DFT results

Ta₆Ag₃Au intermetallic (space group Amm2) by SevenNet-l3i5 (machine-learned potential) → E_form 0.05 eV atom⁻¹
strontium gallium aluminum sulfide (SrGaAlS₄) (space group P4/nbm), (100)-oriented surface, 11.0 Å thick by rev-vdW-DF2 → ionisation energy 6.54 eV
K₂SbBr₅(001) surface (space group C2), 15.7 Å thick by HISS → ionisation energy 6.36 eV
Ti₄Nb₄Ir intermetallic (space group I4/mmm) by DFT-r2SCAN → mean atomic volume 16.9 A^3/atom
Fe₇Co intermetallic (space group Pmmm), neutral Fe vacancy (site 1 of 5), 32-atom simulation cell by r²SCAN+rVV10 (remark: doubtful) → total spin magnetic moment of the cell 79.92 μB
magnesium silver fluoride (Mg₂AgF₅) (space group Cmcm), F-site O (site 3 of 3), sublattice concentration 1/30 by r²SCAN+rVV10 → calculated widest band gap in the vicinity of the Fermi level 2.039 eV, calculated electronic gap between occupied and empty levels 0.587 eV
gold bismuth antimonide (Au₃Bi₅Sb) (space group P31m), (101̄0)-oriented surface, 17.6 Å thick by optPBE-vdW → density of states within about 0.2 eV of the Fermi energy 0.513 states/eV per atom
Ag₂MnSbSe₄ (space group Pmn2₁), neutral Sb vacancy, 32-atom simulation cell by DFT-r2SCAN → mean outward displacement of first-shell atoms from the defect site -0.152 angstrom, maximum displacement of a host atom from its unrelaxed position 0.479 angstrom
gold antimonide (Au₃Sb₂) (space group R3̄m), Sb-site Pb, sublattice concentration 1/14 by DFT-PBEsol → density of states within about 0.4 eV of the Fermi energy 0.428 states/eV per atom
Mn3FeNi12 (space group Cmmm), neutral Ni vacancy (site 4 of 5), 32-atom cell, from the pure elements by r²SCAN+rVV10 → defect formation enthalpy ΔHf 2.25 eV
nickel monoaluminide (NiAl) (space group I4₁/amd), Ni-site Cu, sublattice concentration 1/18 by DFT-PBEsol → density of states within about 0.4 eV of the Fermi energy 0.258 states/eV per atom
hafnium sulfide (Hf₅S₈) (space group R3̄m) by r²SCAN-L → density of states within about 0.4 eV of the Fermi energy 0.324 states/eV per atom
cesium bromodiiodide (CsI₂Br) (space group Pnma), (001)-oriented surface, 4.8 Å thick by HSEsol (remark: doubtful: it includes the strain energy of another functional's geometry) → surface energy 0.08 J m⁻²
In2GaP3 (space group P-4m2) by DFT-HSE06 → calculated widest band gap in the vicinity of the Fermi level 1.654 eV, calculated electronic gap between occupied and empty levels 1.654 eV
Mo₅S₆Se₄ (space group Cm), neutral interstitial S, 30-atom supercell, referenced to the pure elements by SevenNet-0+D3(BJ) (machine-learned potential) → defect formation enthalpy ΔHf 1.63 eV
ScPdAuAg intermetallic (space group I4̄m2), neutral Sc-on-Au antisite defect, 32-atom supercell, referenced to the pure elements by PET-OMat-S (machine-learned potential) → defect formation enthalpy ΔHf 0.62 eV
zirconium zinc nitride (Zr₃Zn₃N) (space group Fd3̄m), Zn-site Sb (12-fold site), sublattice concentration 1/12 by vdW-DF (remark: doubtful: it includes the strain energy of another functional's geometry) → energy of substitution 0.49 eV
DyCuOSe (space group P4/nmm) by PBEsol+SOC (remark: not the ground state) → net magnetic moment μ 1.23 μ_B/atom
copper germanium telluride (Cu₂GeTe₃) (space group Cm) by DFT-r2SCAN → a 7.315 angstrom, cell length b 12.65 angstrom, lattice parameter c 4.289 angstrom
Ga₆P₂AsSb₃ (space group P3m1), neutral Sb-on-P antisite defect (site 1 of 2), 36-atom supercell, referenced to the pure elements by MACE-MPA-0 (machine-learned potential) → defect formation enthalpy ΔHf 0.25 eV
potassium tritelluride (K₂Te₃) (space group Pnma), Te-site S (6-fold site), sublattice concentration 1/24 by DFT-HSE06 → calculated widest band gap in the vicinity of the Fermi level 1.173 eV, calculated electronic gap between occupied and empty levels 1.173 eV
yttrium scandium oxide (Y₃ScO₆) (space group R3̄), Y-site Mn, 16.7% Mn doping by DFT-PBEsol → total spin magnetic moment of the cell 4 μB, highest spin moment of any atom 3.312 μB
scandium chromium aluminum oxide (ScCr₂AlO₆) (space group R3), neutral Li at an interstitial site, 40-atom simulation cell by MGGAC → total spin magnetic moment of the cell 23 μB, highest spin moment of any atom 2.856 μB
LiSr4TaNb2O12 (space group I4/mmm) by DFT-r2SCAN (remark: doubtful) → harmonic average of the effective mass of holes over crystal directions 1.337 m0
Mn₄AlC₂As (space group P6̄m2) by PBEsol+DMFT → largest local d moment surviving at long times in the paramagnet 1.573 μB, largest instantaneous d-electron local moment 2.409 μB
Sc₂Au₂Zn₃ intermetallic (space group C2/m) by r²SCAN+SOC → density of states within about 0.4 eV of the Fermi energy 0.483 states/eV per atom
Ti₃CN₂(100) surface (space group P4/nmm), 7.5 Å thick by DFT-r2SCAN → vacuum work function 3.21 eV
chromium silicon telluride (CrSiTe₃) (space group R3̄), Si-site Ge, sublattice concentration 1/6 by r²SCAN+D3(BJ) → total spin magnetic moment of the cell 18 μB, highest spin moment of any atom 3.323 μB
YSc2Pd4In (space group R-3m) by MACE-MPA-0 (machine-learned potential) → lowest Γ-point phonon frequency excluding acoustic modes (imaginary reported as negative) 51.74 cm⁻¹
In₆PAs₅ (space group R3) by HISS → calculated widest band gap in the vicinity of the Fermi level 0.916 eV, calculated electronic gap between occupied and empty levels 0.916 eV
SrIr5Zn7 (space group C2), neutral Zn vacancy (next to 4 Ir, 1 Sr and 5 Zn), 26-atom cell by DFT-PBEsol → density of states within about 0.4 eV of the Fermi energy 0.601 states/eV per atom
tantalum niobium oxide (TaNbO₅) (space group P2₁/m) by DFT-PBEsol → mean atomic volume 13.8 A^3/atom